Compound; Space group; Case; Theory; Longitudinal modulus, as AMSET was given it [GPa]
ZnAg2GeTe4; I-4, no. 82; temperature: 900, bands: hse06, carriers: holes, doping: 19; strained cells' stresses (r²SCAN+rVV10); 71
IrCo3Ge3Sb6Te3; R-3, no. 148; temperature: 300, bands: hse06, carriers: electrons, doping: 19; strained cells' stresses (r²SCAN); 177
SnPd3O8; P2, no. 3; -; strained cells' stresses (r²SCAN); 331
Rh3BiS6; P-31c, no. 163; temperature: 900, bands: hse06, carriers: holes, doping: 19; strained cells' stresses (r²SCAN+rVV10); 125
LaOSe; I41/acd, no. 142; temperature: 900, bands: hse06, carriers: electrons, doping: 19; strained cells' stresses (r²SCAN); 143
SnSb2Te4; R-3m, no. 166; temperature: 600, bands: hse06, carriers: holes, doping: 19; strained cells' stresses (r²SCAN+rVV10); 63
AgCuHgSiTe4; I-4; temperature: 600, bands: hse06, carriers: holes, doping: 19; strained cells' stresses (r²SCAN); 73
Cd2SbAs; Pca21, no. 29; -; strained cells' stresses (r²SCAN+rVV10); 87